Computed values

crystal & system & functional & remark & result \\
\hline
reaction RhO(Cp)* → Rh(Cp)* + O* on Rh(100) & - & harmonic transition-state theory on rev-vdW-DF2 & this method missed its lab check on barriers; a bond is so stretched that an adsorbate may be little more than its pieces; the barrier may be far too high, as the path may not begin at the reactant's lowest pose & log10 of the forward rate constant in s⁻¹ (200 °C) 5.4; log10 of the forward rate constant in s⁻¹ (300 °C) 6.6; log10 of the forward rate constant in s⁻¹ (400 °C) 7.5 \\
the reaction Ru(CH2CHCH2)2(cod)* → Ru(cyclo[CCH2CH2CHCHCH2CH2CH])(CH2CHCH2)2* + H* on Ru(0001) precovered with 1.9 CH2CHCH2 per nm² & 1.59 nm² cell, cod: 1,5-cyclooctadiene & harmonic transition-state theory on RPBE//rev-vdW-DF2 & the barrier may be too high, as the path starts above the reactants' lowest state; may be too fast, as any rise to the separated fragments isn't counted; the reactant is unbound in this method, so this means little & log10 of the forward rate constant in s⁻¹ (200 °C) -10.6; log10 of the forward rate constant in s⁻¹ (300 °C) -6.5; log10 of the forward rate constant in s⁻¹ (400 °C) -3.6 \\
reaction Ir(cod)(Cp)* + O* → Ir(cod)* + cyclo[CH(O)CHCHCHCH]* on Ir(211) precovered with 7.7 O per nm² & 1.82 nm² cell, cod: 1,5-cyclooctadiene & harmonic transition-state theory on r2SCAN+rVV10//rev-vdW-DF2 & the same calculation in rev-vdW-DF2 missed its lab check on clean surfaces' barriers; the path may rise further; the barrier may be too low, as DFT didn't follow the whole path; only an estimate, as no saddle converged; may be too fast, as any rise to the separated fragments isn't counted & log10 of the forward rate constant in s⁻¹ (200 °C, per site at unit coverages) -3.3; log10 of the forward rate constant in s⁻¹ (300 °C, per site at unit coverages) -0.4; log10 of the forward rate constant in s⁻¹ (400 °C, per site at unit coverages) 1.6 \\
dissociation of adsorbed SiH2I into adsorbed SiH2 and I on the Co/Si-terminated CoSi2(110) surface & - & harmonic transition-state theory on rev-vdW-DF2 & this method missed its lab check on barriers & log10 of the forward rate constant in s⁻¹ (200 °C) 12.2; log10 of the forward rate constant in s⁻¹ (300 °C) 12.3; log10 of the forward rate constant in s⁻¹ (400 °C) 12.3; log10 of the backward rate constant in s⁻¹ (300 °C, per site at unit coverages) 9.7 \\
reaction Al(dmap)(CH3)2* → Al(CH3)2* + dmap* on Cu(111) & dmap: 1-dimethylamino-2-propoxide & harmonic transition-state theory on rev-vdW-DF2 & this method missed its lab check on barriers; DFT didn't follow the whole path & log10 of the forward rate constant in s⁻¹ (200 °C) 1.8; log10 of the forward rate constant in s⁻¹ (300 °C) 3.8; log10 of the forward rate constant in s⁻¹ (400 °C) 5.1; log10 of the backward rate constant in s⁻¹ (300 °C, per site at unit coverages) 9.3; log10 of the reaction probability per collision from the gas (300 °C) -6.2 \\
splitting of surface-bound Si2Cl6 into surface-bound SiCl2SiCl3 and one chlorine adatom on the silicon/titanium-terminated (131) face of C54 TiSi2 (a-axis shortest, c-axis longest) & - & harmonic transition-state theory on optB88-vdW//rev-vdW-DF2 & the same calculation in rev-vdW-DF2 missed its lab check on barriers; the saddle is mainly another motion than the bond's breaking & log10 of the forward rate constant in s⁻¹ (200 °C) 11.2; log10 of the forward rate constant in s⁻¹ (300 °C) 11.4; log10 of the forward rate constant in s⁻¹ (400 °C) 11.6; log10 of the backward rate constant in s⁻¹ (300 °C, per site at unit coverages) -11.9; log10 of the reaction probability per collision from the gas (300 °C) 0.0 \\
the reaction CH2CCHC* → CHCCHC* + H* on Al/Ru-terminated RuAl(110) & - & harmonic transition-state theory on r2SCAN+rVV10//rev-vdW-DF2 & the same calculation in rev-vdW-DF2 missed its lab check on barriers; the slab's lower magnetic state isn't used & log10 of the forward rate constant in s⁻¹ (200 °C) 10.0; log10 of the forward rate constant in s⁻¹ (300 °C) 10.5; log10 of the forward rate constant in s⁻¹ (400 °C) 10.9; log10 of the backward rate constant in s⁻¹ (300 °C, per site at unit coverages) 5.2 \\
reaction AlH3(N(CH3)3)* → AlH3* + N(CH3)3* on Mo(110) precovered with 3.6 N(CH3)2 per nm² & A = 1.12 nm² & harmonic transition-state theory on rev-vdW-DF2 & this method missed its lab check on clean surfaces' barriers; the layer rearranges into a higher form than its reference, and a lower one may exist; it may split as it lands; no saddle, and the path may rise further; may be too fast, as any rise to the separated fragments isn't counted & log10 of the forward rate constant in s⁻¹ (200 °C) -1.9; log10 of the forward rate constant in s⁻¹ (300 °C) 1.0; log10 of the forward rate constant in s⁻¹ (400 °C) 3.0 \\